First-principles data

compound  system  method  remark  ¹⁷O quadrupole coupling constant (C_Q) [MHz]  asymmetry parameter η of the electric field gradient tensor
amorphous InGaZnO4  O atom (neighbours Ga at 1.88 Å (which has 5 O), Zn at 1.96 Å (4 O), In at 2.18 Å (5 O); 2.68 Å from the defect) at interstitial H (charge -1; as H on metal; nearest metals In at 1.9 Å, In at 1.9 Å, Ga at 2.8 Å, Ga at 2.8 Å and Zn at 3.2 Å)  LAK on r2SCAN geometries  such values missed their lab check; a learned potential made the glass; usually not the lowest form at this charge; includes a lasting rearrangement of the glass  3.22  0.20